Calculated properties

Ta at the Cu/SiO$_2$ coincidence phase boundary, (111) plane of Cu against the O-terminated (0001) plane of α-quartz SiO$_2$, 0.66 nm² of interface per solute atom, surface cell ratio 4:1, relative rotation 0°, residual SiO$_2$ strain 2.8% / 2.8% by DFT-PBEsol (remark: the same calculation in r2SCAN missed its lab check; an idealized interface, with no sites tried inside the SiO2; may depend strongly on the coverage; the conductor would break within itself first; the bare oxygen-rich face may have a lower form) => free-surface minus interface segregation energy per solute atom (Rice-Wang, negative = embrittling), with the solute on the Cu fracture surface 1.98 eV